Calculated properties

r²SCAN predicts that LaScCu₂ (space group Fm3̄m, no. 225) (remark: doubtful) has an average vF of 3.539 10⁵ m/s.
PBEsol predicts that Ru₂IrAg (space group Pmmm, no. 47) has a room-temperature resistivity of 17.4 uOhm cm.
PBEsol gives CuZn2GaS4 (space group I-42m) (remark: without LO-TO splitting) a highest optical phonon frequency at Γ of 352 cm^-1.
MACE-MPA-0 (machine-learned potential) predicts that Na₂ScO₆Br (space group R3̄, no. 148) has an E_f of -1.38 eV/atom.
EAM (force field) predicts that Pd5Au2Cu (space group I4/mmm) has a bulk modulus B of 176 GPa.
BEEF-vdW gives ZrWGeSi₃ (space group P4mm, no. 99) an electronic density of states near the Fermi level (within about 0.2 eV) of 0.293 states/eV per atom.
LDA gives ScZnPO (space group P4/nmm, no. 129) a calculated smallest direct gap of 1.132 eV.
HISS predicts that D022 vanadium trialuminide (space group I4/mmm, no. 139) (under biaxial strain of -0.5% in the (110) plane) has a frequency of the lowest Γ-point optical mode (negative values denote imaginary frequencies) of 238.7 cm^-1.